Calculations on GdCuOSe (P4/nmm) with PBEsol yield a ΔEf of -2.01 eV/atom.
With vdW-DF, we obtain for LaPt2Au2 (#71) a ΔEf of -0.65 eV/atom.
With PET-OMAD-S (machine-learned potential), we obtain for ZnCP2 (#122) a ΔEf of 0.59 eV/atom.
Calculations on MgAgInSe3 (#8) with PET-OMat-S+D3(BJ) (machine-learned potential) yield a ΔEf of -0.63 eV/atom.